DFT results

According to r2SCAN meta-GGA, ScMg2Ga2Al5 (Cmmm) has a mass density of 3.48 g cm⁻³, an energy above the lowest-energy combination of other phases of 65 meV atom⁻¹, a cohesive energy of 3.31 eV per atom and a density of states at the Fermi level of 0.38 per eV per atom.
At the HSE06 hybrid DFT level, tetragonal YBi(AsO4)2 (I-4m2) shows a calculated direct band gap of 4.81 eV, a mass density of 5.83 g cm⁻³ and an energy above the lowest-energy combination of other phases of 12 meV atom⁻¹.
According to r2SCAN meta-GGA, Li5NCl2 (P-3m1) has a clamped-ion dielectric permittivity ε(∞) of 3.37, a minimum optical vibrational frequency of 100 cm⁻¹, a maximum zone-center phonon frequency with LO-TO splitting of 705 cm⁻¹ and a 1/ε_∞ − 1/ε_0 of 0.195.
According to r²SCAN+rVV10, from the Fermi surface, rhombohedral La2Ge2Br (R-3m) has a mean plasma energy ħω_p of 3.52 eV.
According to r2SCAN meta-GGA, trigonal SrMgSbH (P3m1) has an enthalpy of formation of -0.81 eV per atom.
At the r²SCAN linear response level, alpha-MnSe (Fm-3m) (transition: Néel) shows a θ_CW (linear response) of -367 K, an energy width of the spin-wave dispersion from a linear-response (LR) calculation of 23 meV and a magnon velocity v_m calculated by the linear-response method of 12.6 km s⁻¹. As measured, MnSe (Fm-3m) has a Curie-Weiss temperature of -361 K (α, magnetic susceptibility).
According to r2SCAN meta-GGA, trigonal CaAl2SiP (P3m1) has an enthalpy of formation of -0.52 eV per atom.
At the r2SCAN meta-GGA level, tetragonal YPd2Ge2 (I4/mmm) shows an enthalpy of formation of -0.84 eV per atom.